Simulation summary

orthorhombic NiSi [Pnma], +0.8% biaxial strain in the (001) plane
functional: GFN1-xTB (tight binding)
remark: doubtful: it relaxed to a cell whose proportions differ from the given one's by over 8%
strain energy per atom: 0.653 meV/atom
mean in-plane normal stress in the tension-positive convention: 0.966 GPa